Calculated properties

At the r2SCAN+U+rVV10 level, Ba1 Co4 O7 Yb1 in Cc shows a calculated minimum direct energy gap of 0.56 eV.
According to DFT-HSE06, Al1 In1 Mn1 S4 in Pnma has a calculated minimum direct energy gap of 1.78 eV.
At the r2SCAN+U level, Ba2CuUO6 in I4/m shows a calculated minimum direct energy gap of 1.64 eV.
At the DFT-HSE06 level, kesterite-type Ag₂ZnGeS₄ shows a calculated minimum direct energy gap of 2.17 eV, a density ρ of 4.59 g/cc and a signed distance to the hull of all other phases (positive above) of -19 meV/atom. In the lab, Ag2ZnGeS4 (tetragonal) shows a density of 4.6799 g/cm³ (calculated from X-ray cell). In the lab, Ag2ZnGeS4 (tetragonal, I-42m) shows a band gap of 2.5 eV.
According to DFT-HSE06, Ag2 Ge1 S2 Se2 Zn1 in Pmn2₁ has a calculated minimum direct energy gap of 1.54 eV.
At the DFT-HSE06 level, BaCaSi in Pnma shows a calculated minimum direct energy gap of 0.57 eV and a calculated energy gap including spin-orbit interaction of 0.58 eV.
At the r2SCAN+U level, As2 Cu2 Mg3 O10 in P1̄ shows a calculated minimum direct energy gap of 2.47 eV.
At the DFT-HSE06 level, K2 Pt1 Se2 in Immm shows a calculated minimum direct energy gap of 2.63 eV.
According to DFT-HSE06, O4 Pt1 Se1 in P4₂/m has a calculated minimum direct energy gap of 3.72 eV.
At the DFT-HSE06 level, spinel ZnFe₂O₄ shows a calculated minimum direct energy gap of 3.28 eV. In the lab, it shows a smallest direct gap of 2.3 eV (spinel, optical).
According to DFT-HSE06, GaSb3Se6 in P21/m has a calculated minimum direct energy gap of 0.70 eV.
According to DFT-HSE06, Ge3 O8 Sr2 in C2/m has a calculated minimum direct energy gap of 5.03 eV, a density ρ of 5.29 g/cc and a signed distance to the hull of all other phases (positive above) of 59 meV/atom.